{"compound": "4H-SiC", "space_group": "P63mc", "system": "S on C's site next to a vacancy of Si, 4H polytype, charge -1, spin 1/2, on the hexagonal site of C and the quasi-cubic site of Si, about C1 symmetry, nucleus: C with 4 Si at 1.88 to 1.90 Å, 2.9 Å from the atom with the most spin", "method": "HSE06 hybrid DFT", "smallest-magnitude principal value of the ¹³C hyperfine tensor [MHz]": 14.7, "principal ¹³C hyperfine coupling constant of intermediate magnitude [MHz]": 14.8, "principal ¹³C hyperfine coupling constant of largest magnitude [MHz]": 27.4, "core-polarization contribution to the ¹³C isotropic hyperfine coupling constant [MHz]": -4.07}